First-principles data

CaMgPt2Ga (I-4m2) | r2SCAN meta-GGA | magnitude of the Mg quadrupole coupling constant: 0.973 MHz | highest NQR transition frequency for Mg: 0.292 MHz | zz component of the Ga electric-field-gradient tensor in its principal axis system: 1.11 ×10²¹ V/m² | gallium electric field gradient (EFG) asymmetry parameter: 0.00 | magnitude of the Ga quadrupole coupling constant: 4.59 MHz | highest NQR transition frequency for Ga: 2.29 MHz
AgBi2SbS5 (Cmc21) | r2SCAN+rVV10 | average volume per atom: 24.5 Å3/atom
PdTi2Si2 (C2/m, monoclinic) | r2SCAN meta-GGA | number of electrons in occupied 3d states per Ti atom: 2.9 | occupied Ti 3d band center relative to the Fermi level: -1.76 eV | number of electrons in occupied 4d states per Pd atom: 9.2 | occupied Pd 4d band center relative to the Fermi level: -4.55 eV | number of electrons in occupied 3p states per Si atom: 3.1 | occupied Si 3p band center relative to the Fermi level: -3.78 eV
HfTi3C2As2 (P3m1) | r2SCAN meta-GGA | volume-specific absorption cross-section σ_abs/V of a small sphere in H₂O (400–700 nm): 12 μm²/μm³ | volume-specific absorption cross-section σ_abs/V of a small sphere in H₂O (700–1350 nm): 6.7 μm²/μm³
TiS2I2 (C2/m) | r2SCAN shifted to the HSE06 gap+SOC | index of refraction along b at a wavelength of 589 nm: 2.65 | refractive index (589 nm, 42° from c): 2.66 | index of refraction at 22° to the a-axis for a wavelength of 589 nm: 3.03
CrMn3Ni12 (P4/mmm) | r2SCAN meta-GGA | shortest Cr–Ni bond length: 2.49 Å | nearest-neighbour Ni–Ni distance: 2.49 Å | shortest Mn–Ni bond length: 2.50 Å
SrCuScTe2S (Cmcm) | r2SCAN meta-GGA | elastic modulus c11: 106 GPa | elastic modulus c12: 30.6 GPa | elastic modulus c13: 26.1 GPa | elastic modulus c22: 84.3 GPa | elastic modulus c23: 33.6 GPa | elastic modulus c33: 109 GPa
RuCrVGe (F-43m, cubic) | r2SCAN meta-GGA | interband ε2 at 3 eV: 29 | interband ε2 at 5 eV: 11
In2Ag3La4 (C2/m, monoclinic) | r2SCAN meta-GGA | average volume per atom: 27.7 Å3/atom
ZrNiS2 (Pnma, orthorhombic) | r2SCAN meta-GGA | DOS at EF: 0.018 per eV per atom
Al5RhV (P4/mmm, tetragonal) | r2SCAN meta-GGA | calculated electronic band gap: 0.00 eV
PtNi2Si (Fmmm, orthorhombic) | r2SCAN meta-GGA | volume-specific absorption cross-section σ_abs/V of a small sphere in H₂O (400–700 nm): 14 μm²/μm³ | volume-specific absorption cross-section σ_abs/V of a small sphere in H₂O (700–1350 nm): 3.0 μm²/μm³